First-principles data

## Sr2Au3 (Cmcm)
PET-OMAD-S (machine-learned potential) results
formation enthalpy: -0.7 eV atom⁻¹

## Ta4Se9S3 (Pm)
r2SCAN+D3(BJ) results
formation enthalpy: -0.8 eV atom⁻¹

## BaAgSbSe₃ (P2₁/m, #11)
LDA results
formation enthalpy: -0.9 eV atom⁻¹

## BaPbSr₂Hf₂S₈ (Amm2, #38)
r2SCAN results
formation enthalpy: -1.9 eV atom⁻¹

## AcCuTeO₆ (P312, #149)
BEEF-vdW results
remark: doubtful: it includes the strain energy of another functional's geometry
formation enthalpy: -1.7 eV atom⁻¹

## RhCo₂Ni (I4/mmm, #139)
PBEsol results
formation enthalpy: 0.0 eV atom⁻¹

## ScNi3Ga2 (P63/mmc)
MACE-MPA-0 (machine-learned potential) results
formation enthalpy: -0.6 eV atom⁻¹

## Ba₂TiSnO₆ (Fm3̄m, #225)
SevenNet-l3i5 (machine-learned potential) results
formation enthalpy: -2.6 eV atom⁻¹